Calculated properties

At the r²SCAN level, Ti substituting for W in scheelite-type BaWO4 (I41/a) (1 in 8) shows a lattice constant a of 5.644 Å, a lattice constant c of 12.70 Å, a mean distance from the doped site to its 4 nearest neighbours of 1.821 Å and a change in volume per atom of 0.134 %.
According to HSE, Al<sub>3</sub>GaTeSeS<sub>2</sub> (Pm, no. 6) has an electron effective mass of 0.57 electron masses.
According to HSE, Li<sub>6</sub>TaNbO<sub>8</sub> (Pm, no. 6) has a formation energy of -2.57 eV per atom.
According to BEEF-vdW, the (11-20) IrCo<sub>3</sub>Ni surface (R3m, no. 160) (6.4 Å film) (remark: doubtful: it includes the strain energy of another functional's geometry) has a surface energy of 2.34 J/m².
At the SevenNet-0 (machine-learned potential) level, CaMg4NbO6 (C2/m) shows a shear modulus (Hill average) of 54.74 GPa, a Young's modulus (Hill average) of 146.0 GPa, a highest zone-centre vibration of the computed cell of 522.0 cm⁻¹, an energy of mixing from Mg5NbO6 and Ca5NbO6 in the C2/m structure of 18.04 meV/atom, a Poisson's ratio (Hill average) of 0.334 and a longitudinal speed of sound in a polycrystal of 7.265 km/s.
According to PET-OMat-S (machine-learned potential), Au substituting for Hg in Na<sub>3</sub>HgF<sub>6</sub> (R3, no. 146) (1 in 4) has a substitution energy of -0.23 eV.
According to r²SCAN, a neutral missing In atom in RuIn<sub>2</sub> (P4/mmm, no. 123) (24-atom cell, In-rich) has a formation energy of 2.24 eV.
According to PET-OMat-S (machine-learned potential), Ir2RhAl8 (Immm) has a volume of 15.2 Å³ per atom.
At the GGA-PBEsol level, Te substituting for S (site 2 of 4) in Mg<sub>2</sub>Cd<sub>3</sub>S<sub>4</sub>Se (Imm2, no. 44) (1 in 20) shows a substitution energy of 0.75 eV.
At the r²SCAN level, HfSiGe<sub>5</sub>C<sub>7</sub> (Cm, no. 8) shows a hole mass (harmonic mean over directions) of 0.685 m_e and an energy of mixing from HfSi6C7 and HfGe6C7 in the Imm2 structure of 6.059 meV/atom.
At the SevenNet-0 (machine-learned potential) level, SnGeSi<sub>2</sub>O<sub>8</sub> (P1, no. 1) shows a bulk modulus of 22 GPa.
According to SCAN+rVV10, Tl substituting for In (next to 2 As and 2 Te) in AgIn<sub>3</sub>As<sub>2</sub>Te<sub>2</sub> (P-4m2, no. 115) (1 in 12) (remark: doubtful: it includes the strain energy of another functional's geometry) has a substitution energy of 0.81 eV.
According to r²SCAN, a neutral Ta-on-Zn antisite in Ta2MoZn (P4/mmm) (32-atom cell) has a mean outward shift of the defect site's first shell of neighbours of 0.010 Å and a largest shift of a host atom of 0.111 Å.
At the HISS level, the (10-10) YNi<sub>4</sub>Ga<sub>2</sub>Al surface (R-3m, no. 166) (4.6 Å film) shows a density of states within about 0.2 eV of the Fermi level of 0.474 states/eV per atom.
At the optB88-vdW level, a neutral Se interstitial in HfZr4Se10 (C2/m) (30-atom cell, from the pure elements) (remark: doubtful: it includes the strain energy of another functional's geometry) shows a formation energy of 1.59 eV.
According to r²SCAN, ScTi<sub>5</sub>N<sub>6</sub> (C2/m, no. 12) has a lattice constant a of 5.230 Å, a lattice constant b of 9.059 Å and a lattice constant c of 5.235 Å.